Q: What does rev-vdW-DF2 give for solid Ta(C2H6Te)Cl5 (C2H6Te has SMILES C[Te]C) (molecular crystal, space group Cmc21, 2 formula units per primitive cell)?
A: The mean Ta-Cl bond length is 2.336 Å, the mean Ta-Te bond length is 3.002 Å, the shortest intermolecular Cl-H contact is 2.83 Å, the shortest intermolecular Cl-Cl contact is 3.51 Å and the shortest intermolecular Te-Cl contact is 3.87 Å.

Task: estimate the rev-vdW-DF2 on r2SCAN+rVV10 geometries result for Rh on free-standing pristine 1L h-BN under +6% biaxial strain (tensile) (remark: the same calculation in r2SCAN+rVV10 missed its lab check).
Answer: binding energy (at its deepest site, against the free atom, positive if bound) 1.79 eV and energy relative to the free atom (at the transition state for passing through) 1.68 eV